sandwich of non-crystalline SiO₂ between TiN(001) slabs (oxygen content raised by 1.7 atoms per nm²), Ti atom (bonded to 5 N at 2.01 to 2.16 Å and 1 F at 2.21 Å; bonded to the added F; in the electrode's outer plane) at F on O's site (2.0 Å into the amorphous SiO2 from the electrode's outer plane) in a stack | LAK ΔSCF on r2SCAN geometries (remark: atoms' shifts narrowly missed their lab check; one small model of the interface) | Ti 2p core-level shift relative to the same atom in the defect-free structure: 0.23 eV